{"compound": "monoclinic Ir₃Te₅Se", "space_group": "Cm, #8", "method": "PET-OMat-S (machine-learned potential)", "formation enthalpy [eV/atom]": -0.29}
{"compound": "trigonal InGaP₂", "space_group": "P3m1, #156", "method": "revPBE", "remark": "doubtful: it includes the strain energy of another functional's geometry", "formation enthalpy [eV/atom]": -0.30}
{"compound": "monoclinic NbW₂S₄Se₂", "space_group": "Cm, #8", "system": "2D sheet, 1 layer thick", "method": "MACE-MPA-0 (machine-learned potential)", "remark": "doubtful: it includes the strain energy of another functional's geometry", "formation enthalpy [eV/atom]": -0.82}
{"compound": "In3Al2PAs4", "space_group": "R3m", "method": "SCAN", "remark": "doubtful: it includes the strain energy of another functional's geometry", "formation enthalpy [eV/atom]": -0.40}